Calculated properties

IrRh$_2$Co$_3$ in Cm | LDA | magnetic moment: 0.8 μB/atom
AgCuCl$_2$ in R$\bar{3}$m | PET-MAD-S 1.6 (machine-learned potential) | lowest optical phonon at the zone centre (negative if imaginary): 40.56 cm⁻¹
Co$_2$RuSi$_6$ in P$\bar{3}$m1 | PBE | density: 5.267 g/cm³ | mean distance to the nearest neighbour: 2.309 Å | lattice constant a: 3.803 Å | lattice constant c: 9.753 Å | mean distance from the Ru site to its 8 nearest neighbours: 2.469 Å
TiSnS$_4$ in P2/m, with the lattice vectors of HfSnS$_4$ | r2SCAN+rVV10 (remark: without LO-TO splitting) | highest zone-center phonon: 335 cm-1